Calculated properties

* scandium sulfide Sc2S in P-3m1, trigonal, +3.6% axial strain in the [1-100] direction: PBEsol volume 20 Å³/atom